{"compound": "delafossite YCuO2", "space_group": "R-3m", "method": "r2SCAN", "formation energy [eV per atom]": -2.59}
{"compound": "barium imide", "space_group": "P4/nmm, tetragonal", "experimental value": "BaNH (Fm-3m): formation enthalpy = -53.8 kcal/mol (298 K)", "method": "r2SCAN+rVV10", "formation energy [eV per atom]": -0.67}
{"compound": "TlSeH", "space_group": "P4/nmm, tetragonal", "method": "r2SCAN", "formation energy [eV per atom]": -0.19}
{"compound": "SrHg2", "space_group": "Imma, orthorhombic", "method": "r2SCAN", "formation energy [eV per atom]": -0.56}
{"compound": "Rb2Sn2O3", "space_group": "Pmmn", "method": "r2SCAN+rVV10", "formation energy [eV per atom]": -1.62}
{"compound": "Rb2BiCl3F2", "space_group": "P21/m", "method": "r2SCAN+rVV10", "formation energy [eV per atom]": -2.21}
{"compound": "BeVO2(PO4)", "space_group": "P1, triclinic", "method": "r2SCAN", "formation energy [eV per atom]": -2.57}
{"compound": "Mg2HgIn", "space_group": "P4/mmm, tetragonal", "method": "r2SCAN", "formation energy [eV per atom]": -0.16}
{"compound": "PtGaO2", "space_group": "R-3m, rhombohedral", "method": "r2SCAN+rVV10", "formation energy [eV per atom]": -1.44}
{"compound": "NbGaAl2", "space_group": "I4/mmm", "method": "r2SCAN", "formation energy [eV per atom]": -0.46}
{"compound": "Hg3Sb2OF6", "space_group": "C2", "method": "r2SCAN", "formation energy [eV per atom]": -1.70}
{"compound": "Ba2IrO4", "space_group": "I4/mmm", "method": "r2SCAN", "formation energy [eV per atom]": -2.13}
{"compound": "CaNi2Pt3", "space_group": "P6/mmm, hexagonal", "method": "r2SCAN", "formation energy [eV per atom]": -0.50}
{"compound": "LiGeClF2", "space_group": "P21/m, monoclinic", "method": "r2SCAN+rVV10", "formation energy [eV per atom]": -2.21}
{"compound": "ZnCl2", "space_group": "I-42d", "experimental value": "formation enthalpy = -415.3 kJ/mol (α, 298 K)", "method": "rev-vdW-DF2", "formation energy [eV per atom]": -1.28}
{"compound": "Lu2In", "space_group": "P63/mmc, hexagonal", "method": "r2SCAN", "formation energy [eV per atom]": -0.41}